Simulation summary

B₆As₃PSb₂ (P1, triclinic) / RPA@r2SCAN / ΔEf: 0.0 eV atom⁻¹
LaLiTe₂ (R-3m, rhombohedral) / SevenNet-l3i5 (machine-learned potential) / ΔEf: -1.4 eV atom⁻¹